DFT results

formula; space group; case; functional; remark; result
La₃NiGa₃Sn₂; P-62m; -; r²SCAN; -; "Ga 4s PDOS per atom integrated over occupied states 1.2; occupied Ga 4s band center relative to the Fermi level -6.14 eV; Ga 4p PDOS per atom integrated over occupied states 2.0; occupied Ga 4p band center relative to the Fermi level -2.82 eV; Sn 5s PDOS per atom integrated over occupied states 1.3; occupied Sn 5s band center relative to the Fermi level -7.23 eV"
Ba4CeZr3O12; Im-3m; -; r2SCAN with spin–orbit coupling; -; "valence-band spin-splitting energy 0.00 meV; VB spin-splitting coefficient α 0.00 eV Å; SOC-induced conduction-band spin splitting 0.00 meV; conduction band spin splitting parameter αc 0.00 eV Å"
Ba₈IrPt₂In; P2/m; Ir-193 Mossbauer data; r²SCAN; -; isomer shift (IS) at the Ir site relative to Ir metal 3.06 mm/s
Er₂Mn₂O₇; Fd-3m; -; r2SCAN+U shifted to the HSE06 gap; 4f levels left out; "long-wavelength refractive index 2.41; high-frequency dielectric constant 5.82; index of refraction at 589 nm 2.59; threshold energy for direct absorption of 1 per micrometer 2.75 eV; computed absorption threshold measured from the band-gap energy 0.06 eV; threshold energy for direct absorption of 10 per micrometer 3.27 eV"
CsMgPuS₃; Cmcm; -; r2SCAN+rVV10; -; "electron DOS effective mass 20 m_0; electron effective density of states (Nc) at 300 K 2.3e+21 cm^-3; spacing of the two lowest conduction bands in the spin channel of the CBM 0.00 eV; hole density-of-states effective mass 27 m_0; 300 K effective density of valence-band states NV 3.6e+21 cm^-3; valence-band separation Ev1 − Ev2 within the VBM spin channel 0.00 eV"
HfTi₃Zn₂; P4mm; -; r²SCAN; -; bulk modulus B 120 GPa
Y2(CN2)NI; Cmmm; -; r²SCAN; -; "electron DOS effective mass 0.72 m_0; electron effective density of states (Nc) at 300 K 1.5e+19 cm^-3; E_CB2 − E_CB1 1.13 eV; hole eff. mass 1.5 m_0; hole density-of-states effective mass 1.8 m_0; 300 K effective density of valence-band states NV 6.3e+19 cm^-3"
C₁₆H₂₆Cl₄N₂O₈Pt; P-1; -; r2SCAN+rVV10 shifted to the HSE06 gap; -; "refractive index n at 57° from [010] (λ = 589 nm) 1.64; refractive index n at 35° from [010] (λ = 589 nm) 1.79; refractive index at 44° from [001] at a wavelength of 589 nm 1.96"